At the rev-vdW-DF2 level, neutral Kr at an interstitial site (Kr_i) in TlSnCl3 (P-1) (30-atom cell, μi = μi(pure element)) (remark: doubtful: it includes the strain energy of another functional's geometry) shows a defect formation energy of 1.15 eV. At the r²SCAN0 level, chalcopyrite CuAlS2 (I-42d) shows a calculated widest gap near the Fermi level of 4.116 eV and a calculated gap between filled and empty levels of 4.116 eV. In the lab, it shows a band gap of 3.5 eV (chalcopyrite). According to DFT (PBEsol), the (100) NiSb2O6 surface (P4_2/mnm) (7.0 Å thick) has a surface energy of 1.28 J/m2. According to HSE06 hybrid DFT, Ti3Ta3GeSi2 (P-62m) has an elastic Debye temperature of 426.4 K. At the r2SCAN meta-GGA level, LuAuIn (P-62m) shows a calculated band gap of 0.00 eV. At the DD-r²SCANH level, TeSO4 (Ima2) shows a calculated band gap of 5.34 eV. At the BEEF-vdW level, Ta incorporated on the Nb sublattice (Ta_Nb) (site 1 of 3) in Nb3V2C2N3 (P3m1) (1-in-12 replacement) shows a density of states within about 0.4 eV of the Fermi level of 0.537 states/eV per atom. At the HSEsol level, β-YF3-type YbF3 (remark: 4f levels left out) shows a calculated gap between filled and empty levels of 9.789 eV. At the HSEsol level, a neutral missing Sr atom (VSr) (next to 4 Sn and 12 Zn) in Sr2Zn5Sn3 (P4mm) (supercell of 30 atoms) shows a density of states within about 0.4 eV of the Fermi level of 0.261 states/eV per atom. According to r2SCAN meta-GGA, Se incorporated on the Te sublattice (SeTe) (site 3 of 5) in TlGe3SbTe5 (Cm) (1-in-15 replacement) has a substitution energy of -0.14 eV. At the TASK level, Cl substituting for O (site 2 of 4) in VP2O7 (P1) (1 in 28) shows a net spin moment of the cell of 5 μB and a largest spin moment on one atom of 1.941 μB. At the HSE06 hybrid DFT level, a neutral Mg-on-Au antisite (MgAu) in MgSc2Au (P4/mmm) (supercell of 32 atoms) shows a density of states within about 0.4 eV of the Fermi level of 0.383 states/eV per atom. According to WC, the (100) In2Ga3AsSb4 surface (Imm2) (4.4 Å thick) has an ionization energy of 4.67 eV. At the HSE06 hybrid DFT level, Ca4Bi3SbO14 (C2/m) shows a density of 6.216 g/cm³, a mean distance to the nearest neighbour of 2.094 Å, a lattice constant a of 12.93 Å, a lattice constant b of 7.550 Å, a lattice constant c of 7.617 Å and a β of the conventional cell of 125.5 °. At the rev-vdW-DF2 level, the (001) CaMgS2 surface (Cmcm) (10.9 Å thick) shows an electron affinity of 2.44 eV. At the MACE-MPA-0 (machine-learned potential) level, neutral interstitial Ge (Ge_i) in Sn2GeSi (Ama2) (32-atom cell, μi = μi(pure element)) shows a defect formation energy of 1.46 eV. According to r2SCAN meta-GGA, a neutral Fe-on-Ga antisite in FeCo5Ga2 (I4/mmm) (32-atom cell) has a density of states within about 0.4 eV of the Fermi level of 0.604 states/eV per atom, a spin polarisation near the Fermi level of -49.77 %, a net spin moment of the cell of 47.73 μB and a largest spin moment on one atom of 3.072 μB. According to HSE06 hybrid DFT, the (110) Ag2SiAs2 surface (I-42d) (14.4 Å thick) has a calculated smallest direct gap of 1.520 eV. At the HISS+SOC level, Ca2PbI6 (P-31m) shows a calculated band gap of 3.41 eV. At the DFT-LDA level, a neutral Mg-on-Cl antisite (MgCl) (next to 2 Mg and 1 Mn) in a sheet of Mg2MnCl6 (supercell of 27 atoms) (remark: doubtful) shows an electron affinity of 4.69 eV. According to HSE06 hybrid DFT, the (100) CuGe2P3 surface (Imm2) (7.6 Å thick) has an ionization energy of 5.39 eV. According to DFT (PBEsol), a nanosheet of Sn2HfF8 has an electron affinity of 1.83 eV. According to HSE06 hybrid DFT, Pb incorporated on the Sb sublattice (PbSb) in Sr2Pd4P3Sb (P-4m2) (1-in-4 replacement) has a substitution energy of 0.66 eV. At the HISS level, MgZn5Sc3As6 (R3) (remark: doubtful: it includes the strain energy of another functional's geometry) shows an energy of mixing from Mg2ScAs2 and Zn2ScAs2 in the P-3m1 structure of 0.222 meV/atom. At the r²SCAN+D3(BJ)+SOC level, the (001) LaRhSi surface (P2_13) (9.5 Å thick) shows a work function of 3.19 eV. At the r2SCAN meta-GGA level, Bi incorporated on the Zr sublattice (BiZr) in m-ZrO2 (1-in-16 replacement) shows a lattice constant a of 5.174 Å, a lattice constant b of 5.245 Å, a lattice constant c of 5.354 Å, a mean distance from the doped site to its 7 nearest neighbours of 2.268 Å and a change in volume per atom of 1.262 %. At the HSE06 hybrid DFT level, Sn incorporated on the Sb sublattice (SnSb) in Cs2PbSbH (P2_1/m) (1-in-8 replacement) (remark: doubtful) shows a calculated widest gap near the Fermi level of 0.724 eV and a calculated gap between filled and empty levels of 0.724 eV. At the r2SCAN meta-GGA level, the (100) Ti2NiP surface (P2_1/m) (9.1 Å thick) shows a density of states within about 0.2 eV of the Fermi level of 0.969 states/eV per atom. According to mBEEF, the (100) SrAuZn2Sn surface (I4mm) (8.9 Å thick) has a calculated band gap of 0.00 eV. According to Stillinger-Weber (force field), Zn8S2TeSe5 (Pm) has a bulk modulus of 78 GPa. According to DFT-LDA, a nanosheet of TeSeF (P-1) (1 ML) has a calculated band gap of 0.00 eV. According to vdW-DF-cx, Fe incorporated on the In sublattice (FeIn) in La3InO6 (Cmc2_1) (1-in-4 replacement) (remark: doubtful: it includes the strain energy of another functional's geometry) has a substitution energy of 0.26 eV.